According to HSE06, rock-salt NY has a theoretical band gap of 1.08 eV. When NY (Fm-3m) is measured, the band gap is 1.5 eV.
At the HSE12 level, AsGa4N3 in No. 156 (ε_biax = +3% in the (10-10) plane) shows a theoretical band gap of 0.00 eV.
At the DD-r2SCANH level, Al2O3 in No. 194 (under 4 GPa pressure) shows a theoretical band gap of 8.20 eV. Experimentally, Al2O3 (phase not stated) at ambient pressure has a band gap of 8.8 eV.
According to HSE06, AgGaZr in No. 12 has a theoretical band gap of 0.00 eV.
At the mBEEF level, Ag2AuIn in No. 139 shows a theoretical band gap of 0.00 eV.
According to HSE06, N2STi2 in No. 164 (remark: doubtful) has a theoretical band gap of 0.31 eV.
At the PBEsol level, ordered Na0.5Li1.5SrO2 in No. 8 shows a theoretical band gap of 3.49 eV.
At the HSE06 level, AlGaHgSe2Te2 in No. 5 shows a theoretical band gap of 1.82 eV.
At the r2SCAN+D3(BJ) level, 1T-HfSe2 in P-3m1 (-0.8% uniaxial strain along [11-20]) (remark: doubtful: two programs disagree under rev-vdW-DF2) shows a theoretical band gap of 0.72 eV. As measured, HfSe2 (P-3m1) has a band gap of 1.13 eV (n-type).
According to HSE06, MoSiW2 in No. 131 (lattice parameters set to V2MoSi values) has a theoretical band gap of 0.00 eV.
According to r2SCAN, B2Ga2Al3Sb7 in R3m has a theoretical band gap of 0.00 eV.
According to HSE06+D3(BJ), BiI6Rh in No. 5 (under uniaxial strain of -1.5% in the [100] direction) (remark: doubtful: the k-points may have missed a band edge, or a crossing of bands) has a theoretical band gap of 1.74 eV.
According to DSH, Cs3InO6Tl2 in No. 12 has a theoretical band gap of 3.26 eV.
According to HSE06, AsAuP in No. 156 has a theoretical band gap of 0.00 eV.
According to SOGGA, Si2Al in P4/mmm (on the lattice of Ga2Al) has a theoretical band gap of 0.00 eV.
According to TM, ordered BaSe0.5S0.5 in No. 123 has a theoretical band gap of 2.03 eV.
At the AM05 level, AuHgPd4Zr2 in No. 65 shows a theoretical band gap of 0.00 eV.
According to HSE06, Br5Cs2HfI in No. 107 (under uniaxial strain of +1% in the [110] direction) has a theoretical band gap of 3.79 eV.
At the B3LYP level, HgS2Sn in No. 156 (+1.5% strain along the [11-20] axis, no transverse cell relaxation) shows a theoretical band gap of 1.14 eV.
According to rVV10, O4Sn3Zn in No. 38 (ε_biax = -2% in the (001) plane) has a theoretical band gap of 0.70 eV.
At the mBJ level, ScGeIO6 in P312 shows a theoretical band gap of 2.52 eV.
According to HSE06, Sn2Ge4SiC in Fmm2 (+1.6% uniaxial strain along [001]) has a theoretical band gap of 0.00 eV.
At the HISS+SOC level, AlPt2Ta in No. 25 shows a theoretical band gap of 0.00 eV.
According to HSE06, BeCdSn2P4 in I-4 has a theoretical band gap of 1.61 eV.